Computed values

Task: estimate the HSE06 result for B2 AlRh (+2% uniaxial strain parallel to [110]) (remark: without LO-TO splitting).
Answer: top zone-centre optical mode 296 cm⁻¹

Q: What does LDA give for AgCo2Al3 (space group P4/mmm) (remark: without LO-TO splitting)?
A: The top zone-centre optical mode is 383 cm⁻¹.